Formula & Symmetry & System & Method & Result \\
\hline
CaHf2O5 & Cmcm, orthorhombic & under biaxial strain of -0.75% in the (001) plane & DFT (LDA) & E(ε) − E(0) 1.719 meV atom⁻¹; average in-plane stress (tensile positive) -2.435 GPa \\
monoclinic aluminum orthoniobate & - & sheared by +1.8% between the [001] and [010] axes & DFT-PBEsol & E(ε) − E(0) 0.813 meV atom⁻¹; shear stress 1.250 GPa \\